Crystal; Space group; System; Functional; Remark; Result
cubic Laves phase Au2Pb; -; +1.2% (110) biaxial strain; SevenNet-0 (machine-learned potential); -; "E(ε) − E(0) 1.200 meV per atom; mean in-plane stress σ_∥ (positive = tensile) 0.732 GPa"
Na4H3F; P4/mmm; +2.25% shear strain between [110] and [001]; r²SCAN; -; "E(ε) − E(0) 0.477 meV per atom; τ 0.547 GPa"
La2Cl3I3; Amm2; -0.75% uniaxial strain along [100]; PBE+D3(BJ); -; "E(ε) − E(0) 0.260 meV per atom; uniaxial tensile stress (negative in compression) -0.358 GPa"
trigonal Hf2ZrS5Te; P3m1, No. 156; +1.6% (0001) biaxial strain; PBE+D3(BJ); -; "E(ε) − E(0) 4.517 meV per atom; mean in-plane stress σ_∥ (positive = tensile) 1.985 GPa"
orthorhombic BeBr2; Ibam, No. 72; -2.4% axial strain in the [001] direction; PET-OMat-S+D3(BJ) (machine-learned potential); -; "E(ε) − E(0) 2.130 meV per atom; uniaxial tensile stress (negative in compression) -1.089 GPa"
monoclinic Pt5NiGe2Si2; Cm, No. 8; -1% (001) biaxial strain; PBE; doubtful: it includes the strain energy of another functional's geometry; E(ε) − E(0) 12.58 meV per atom
orthorhombic BaSrPb2O6; Imm2, No. 44; +1.5% [100]/[010] shear strain; PBEsol; -; "E(ε) − E(0) 0.328 meV per atom; τ 0.483 GPa"
TaSnSe4; P2/m; +4.5% uniaxial strain along [001], other dimensions held; r²SCAN; doubtful: it includes the strain energy of another functional's geometry; E(ε) − E(0) 7.238 meV per atom
Si3Ge2Sn; Imm2; +2.4% biaxial strain in the (001) plane, other dimensions held; PET-OMAD-S (machine-learned potential); -; "E(ε) − E(0) 12.25 meV per atom; mean in-plane stress σ_∥ (positive = tensile) 3.365 GPa"
LiF; -; +1.6% strain along the [001] axis, no transverse cell relaxation; r2SCAN+D4; -; "E(ε) − E(0) 0.579 meV per atom; uniaxial tensile stress (negative in compression) 2.480 GPa"
wurtzite ZnS; P63mc; +2.4% shear strain between [11-20] and [1-100]; Stillinger-Weber (force field); -; "E(ε) − E(0) 0.811 meV per atom; τ 0.584 GPa"
tetragonal MnFeCo3Ni3; P-4m2, No. 115; -3% (001) biaxial strain; SevenNet-l3i5 (machine-learned potential); -; "E(ε) − E(0) 14.47 meV per atom; mean in-plane stress σ_∥ (positive = tensile) -7.399 GPa"